DFT results

When a (100)-oriented monoclinic W5Ta surface (space group C2/m) (4.8 Å thick layer) is calculated with BEEF-vdW, the vacuum work function is 4.41 eV. We ran DFT-HSE06 on V_O⁰ (site 2 of 5) in triclinic Mo2ULi2O10 (space group P-1) (30-atom host supercell) and found that its calculated maximum gap around the Fermi energy is 2.642 eV and its calculated electronic gap between occupied and empty levels is 1.931 eV. We ran DFT-PBEsol on triclinic Ni2Co4Fe6Mn3 (space group P-1) (remark: doubtful) and found that its ρ_calc is 9.169 g cm⁻³, its average distance from each atom to its closest neighbor is 2.428 Å, its lattice constant a is 4.222 Å, its b-axis lattice constant is 4.225 Å, its lattice constant c is 10.09 Å and its Co–neighbour distance averaged over the 12 closest atoms is 2.447 Å. We ran DFT-r2SCAN on a (0001)-oriented rhombohedral Ru surface (space group R-3m) (4.3 Å thick layer) and found that its surface energy per unit area is 2.64 J/m². When a (010)-oriented monoclinic HgAg2GeS3Te surface (space group Cm) (4.0 Å thick layer) is calculated with DFT-HSE06, the surface energy per unit area is 0.31 J/m². We ran SCAN+rVV10 on Vac_Mo⁰ in tetragonal RhMo2V3 (space group P4/mmm) (24-atom host supercell) and found that its density of electronic states g(E) within roughly 0.4 eV on either side of the Fermi level is 0.894 states/eV per atom. We ran DFT-PBEsol on monoclinic HfSc5N6 (space group C2/m) and found that its heat of formation is -2.11 eV per atom. When the (11-20) surface of CoPt2Ni4 (space group R3m) (5.2 Å film) is calculated with SevenNet-l3i5 (machine-learned potential), the surface energy per unit area is 2.09 J/m². When a (110)-oriented tetragonal ordered Hg0.5Zn0.5O surface (space group I-42d) (5.3 Å thick layer) is calculated with DFT-HSE06, the calculated smallest valence-to-conduction band gap at the same k-point is 2.907 eV. We ran DFT-PBEsol on tetragonal Be4LiNa3Sb4 (space group I4mm) and found that its longitudinal wave velocity of the polycrystalline aggregate is 3.778 km s⁻¹, its v_t (polycrystal) is 2.122 km s⁻¹ and its Θ_D (elastic) is 256.5 K. When monoclinic InZnPd2Pt4Mg8 (space group P2/m) is calculated with DFT-PBEsol, the In–neighbour distance averaged over the 14 closest atoms is 2.977 Å and the Zn–neighbour distance averaged over the 14 closest atoms is 2.936 Å. When Te_Sb⁰ in triclinic La6Sb2AsTe3 (space group P-1) (36-atom host supercell) is calculated with DFT (LDA), the density of electronic states g(E) within roughly 0.4 eV on either side of the Fermi level is 0.422 states/eV per atom.